DFT results

According to rev-vdW-DF2, the reaction RhCp(CO)2* + H* → Rh(CO)2* + CpH* on Rh(100) (remark: this method missed its lab check; an adsorbate's ring lies on the surface, and has nearly left its metal; the saddle is only one stage's, and another may be higher; DFT didn't follow the whole path) has a transition-state energy relative to the separately adsorbed reactants of 1.05 eV. According to r²SCAN on HSE06 geometries, Mn$_\text{Si}$ in sinoite (Si$_2$N$_2$O) (charge +1, spin 1, about C1 symmetry, nucleus: Si with 1 O at 1.61 Å and 3 N at 1.71 to 1.76 Å, 3.0 Å from the atom with the most spin, mean of 2 alike) (remark: the isotropic part lacks core polarization) has a ²⁹Si isotropic hf coupling (A$_{xx}$ + A$_{yy}$ + A$_{zz}$)/3 of -8.31 MHz and an anisotropic ²⁹Si hyperfine constant b (A∥ = a + 2b) of -1.11 MHz. According to HSE06 on r²SCAN geometries, an O atom (bonded to 1 In, 1 Ga and 1 Zn at 1.88 to 2.21 Å) in amorphous mixed oxide of indium, gallium and zinc in the atomic proportions 1:3:2 (defect-free, quenched sample 6) (remark: such values missed their lab check; a learned potential made the glass) has a NQCC C_Q for ¹⁷O of -3.75 MHz. At the PBEsol level, the band of the symmetric N-H stretch of weakly hydrogen-bonded NH2 bonded to Si (2 modes per cell) at the reacting site after the step Ru(dmbd)(CO)3 → Ru(dmbd)(CO)2* + CO (dmbd = 2,3-dimethylbutadiene) on β-Si3N4(0001) with 6.0 NH2 and 6.0 NH per nm² (1.5 nm² cell) (remark: such values missed their lab check in r2SCAN+rVV10; the product may have lower forms) shows a harmonic vibrational frequency (intensity-weighted average) of 3398 cm-1. According to rev-vdW-DF2, the reaction AlH3(N(CH3)3)* → AlH3* + N(CH3)3* on Al-terminated Al3Ti(110) precovered with 6.4 I per nm² (1.4 nm² cell) (remark: this method missed its lab check on clean surfaces' barriers; the layer has a lower arrangement that the search missed; only an estimate, as no saddle converged; it binds differently on the clean surface) has a ΔE$_a$,app (covered − clean), with gas-phase reference states of 0.56 eV. At the HSE06 on r²SCAN+rVV10 geometries level, wurtzite AlN with Be on 16.7% of the cation sites and Ti on 16.7% of the cation sites (stress-free, one quasi-random Al32Be8Ti8N48 cell, lowest unconstrained path found for polarization reversal in 48 formula units) (remark: not checked against measurements) shows a transition-state energy for polarization switching, relative to the initial polar state of 57.6 meV per formula unit. According to r²SCAN+rVV10, the band of the antisymmetric N-H stretch of NH2 bonded to Si (2 modes per cell) at the reacting site before the step N-H* + Hf(NEtMe)4 → N-Hf(NEtMe)3* + HNEtMe on Si(100)-(2×1), with one NH2 and one H on each dimer, and every NH2 on the same side of the row (1.2 nm² cell) has a harmonic vibrational frequency (intensity-weighted average) of 3568 cm-1, a band position with Morse anharmonic correction of 3409 cm-1 and a vibrational wavenumber in the harmonic approximation with hydrogen exchanged for deuterium of 2629 cm-1. According to ωB97M-V/C-PCM//B3LYP-D4, the aqueous cleavage of the Ge-Ge bond of Ge(OGeH3)2(GeH3)-GeH3 (a cluster model of germanium under its native oxide) by water (3 further explicit waters, in pure water, associative path) (remark: this method missed its lab check; the change with temperature is unreliable; ωB97M-V's barriers for Ge and SiGe are far above those from measured etch rates) has a log10(k$_{Eyring}$/s⁻¹) per bond at 80 °C in pure water of -10.3 and a log10(k$_{Eyring}$/s⁻¹) per bond at 160 °C in pure water of -7.8. According to PW6B95-D3(BJ)//ωB97X-D3(BJ), the post-reaction complex of the ligand exchange SiHCl$_3$ + Ga(CH$_3$)$_3$ → SiHCl$_2$CH$_3$ + Ga(CH$_3$)$_2$Cl in the gas phase (singlet) (remark: not checked against measurements) has an enthalpy change from the free reactants at 298 K of -101.0 kJ mol⁻¹. According to r²SCAN+rVV10 on rescaled r²SCAN geometries, F bound to the Nb vacancy in B2 Nb1 [P6/mmm] (remark: not checked against measurements; the real crystal is probably full of vacancies, unlike this ideal one) has a log₁₀ c$_v$ for 50% F trapping at 100 °C (c$_v$ in vacancies per host atom) of -47.6, a log₁₀ c$_v$ for 50% F trapping at 400 °C (c$_v$ in vacancies per host atom) of -26.8 and a log₁₀ c$_v$ for 50% F trapping at 800 °C (c$_v$ in vacancies per host atom) of -17.1. At the PBE0-D3(BJ)/SMD//B3LYP-D4 level, the aqueous-phase hydrolysis of the Ge-Si linkage by water in the Ge(SiH$_3$)(OH)$_2$-SiH$_3$ cluster representing SiGe (4 further explicit waters, in pure water, associative path) (remark: this method missed its lab check; the change with temperature is unreliable; ωB97M-V's barriers for Ge and SiGe are far above those from measured etch rates) shows a log10(k$_{Eyring}$/s⁻¹) per bond at 80 °C in pure water of -10.2 and a log10(k$_{Eyring}$/s⁻¹) per bond at 160 °C in pure water of -7.8. According to rev-vdW-DF2, the reaction 2 RuH2(PF3)4(g) + 3 SiHCl3(g) + H2(g) → Ru2Si3(s) + 8 PF3(g) + 9 HCl(g) (remark: this method missed its lab check, putting depositions too far uphill) has a Gibbs reaction energy at 200 °C, all gases at 1 bar each of -0.46 eV. At the HISS level, an O vacancy with 2 N in place of 2 O beside it near the interface of SiO2 on the polar faces of GaN (0.7 Å into the amorphous SiO2 from interface 1, the Ga face, (0001), of GaN against SiO2) (remark: one site in one model; involves a charge at which two N have bonded as N2 or its anion; includes a wider rearrangement of the stack; its depth differs with its charge; the same calculation in HSE06 missed its lab check) shows a thermodynamic charge-state transition energy (+4/+3) from the valence band top of GaN of 0.59 eV. According to r²SCAN+rVV10, Au on Sb's site in BiSbTe3 [P2/m] (an ordered alloy) has a minimum Au–Te interatomic distance in charge state -2 of 2.65 Å and an off-center displacement of Au (charge state -2) of 1.32 Å. At the r2SCAN level, an In atom (neighbours O at 2.04, 2.13, 2.15 and 2.21 Å; nearest metal In at 3.14 Å; 3.73 Å from the defect) with the most spin in its sphere at an O vacancy holding one H (charge 0; as H on metal; the missing O was bonded to 4 In; nearest metals In at 2.0 Å, In at 2.3 Å, In at 2.4 Å, Ga at 3.4 Å and Ga at 3.6 Å) in indium gallium oxide (amorphous, 1 In per 2 Ga) (remark: a learned potential made the glass; it may ionize in a larger cell; this form is never the stable one in HSE06) shows a s contribution to the local spin moment in the PAW sphere of 0.094 electrons, a l = 1 projected spin population in the atom's PAW augmentation sphere of 0.014 electrons and a l = 2 spin population in the atom's PAW augmentation sphere of -0.002 electrons. At the r2SCAN level, S replacing C at the Si-core Frank partial of vacancy type in C1 Si1 [P6$_3$mc] (4H polytype, Burgers vector 1/4[0001], line along ⟨11-20⟩, fault plane (0001), lowest core structure found, one defect per 12.3 Å of line) (remark: this method missed its lab check in Si) shows a dislocation binding energy of the defect with charge +2, positive if attractive of 1.79 eV, a dislocation binding energy of the defect with charge +1, positive if attractive of 2.40 eV and a dislocation binding energy of the defect with charge 0, positive if attractive of 3.65 eV.